Calculated properties

Q: What does r2SCAN give for a neutral Zn vacancy in Y2CoZn (space group P4/mmm) (32-atom cell)?
A: The average displacement of first-nearest-neighbor atoms away from the defect site is 0.010 Å and the largest host-atom relaxation distance is 0.062 Å.

Q: What does r2SCAN give for a neutral vacancy on the Cr sublattice (next to 8 Cr) in orthorhombic VCr₅ (space group Cmmm) (supercell size: 24 atoms)?
A: The average displacement of first-nearest-neighbor atoms away from the defect site is -0.024 Å and the largest host-atom relaxation distance is 0.033 Å.

Task: estimate the r2SCAN result for a neutral Mn-on-Nb antisite defect (site 4 of 5) in tetragonal Nb₁₄WMn (space group P4/mmm) (supercell size: 32 atoms).
Answer: average displacement of first-nearest-neighbor atoms away from the defect site -0.079 Å and largest host-atom relaxation distance 0.080 Å

Task: estimate the r2SCAN result for a neutral Sn-on-Ir antisite defect (site 2 of 3) in rhombohedral Sc₂Ir₃Sn₂ (space group R3m) (supercell size: 28 atoms).
Answer: average displacement of first-nearest-neighbor atoms away from the defect site 0.091 Å and largest host-atom relaxation distance 0.162 Å

Task: estimate the r2SCAN result for a neutral vacancy on the Cd sublattice (next to 4 S) in trigonal Cd₃S₂Te (space group P3m1) (supercell size: 24 atoms).
Answer: average displacement of first-nearest-neighbor atoms away from the defect site -0.036 Å and largest host-atom relaxation distance 0.174 Å

Task: estimate the r2SCAN result for a neutral Ga-on-As antisite defect in tetragonal Ga₄N₂AsSb (space group P4̄m2) (supercell size: 32 atoms).
Answer: average displacement of first-nearest-neighbor atoms away from the defect site -0.010 Å and largest host-atom relaxation distance 0.075 Å

Q: What does r2SCAN+D3(BJ) give for a neutral S vacancy (site 1 of 2) in Zr3S4Se2 (space group P-3m1) (36-atom cell)?
A: The average displacement of first-nearest-neighbor atoms away from the defect site is 0.082 Å and the largest host-atom relaxation distance is 0.082 Å.

Task: estimate the r2SCAN result for a neutral Ag-on-Sc antisite defect in tetragonal Mg₂Sc₂Ag₃Zn (space group P4̄m2) (supercell size: 32 atoms).
Answer: average displacement of first-nearest-neighbor atoms away from the defect site -0.018 Å and largest host-atom relaxation distance 0.045 Å

Task: estimate the HSE06 result for a neutral vacancy on the Pb sublattice in monoclinic PbTiO₃ (space group P2₁/m) (supercell size: 30 atoms).
Answer: average displacement of first-nearest-neighbor atoms away from the defect site 0.202 Å and largest host-atom relaxation distance 0.792 Å

Q: What does r2SCAN give for a neutral Ta-on-La antisite defect in orthorhombic LaTa₃O₉ (space group Pnma) (supercell size: 52 atoms)?
A: The average displacement of first-nearest-neighbor atoms away from the defect site is -0.118 Å and the largest host-atom relaxation distance is 0.446 Å.

Task: estimate the r2SCAN result for a neutral Na-on-K antisite defect (20-fold site) in trigonal K₃NaP₂O₆F₂ (space group P3̄m1) (supercell size: 28 atoms).
Answer: average displacement of first-nearest-neighbor atoms away from the defect site -0.038 Å and largest host-atom relaxation distance 0.675 Å

Q: What does r2SCAN give for a neutral Ag-on-Ca antisite defect in cubic CaYAgIn (space group F4̄3m) (supercell size: 32 atoms)?
A: The average displacement of first-nearest-neighbor atoms away from the defect site is -0.174 Å and the largest host-atom relaxation distance is 0.193 Å.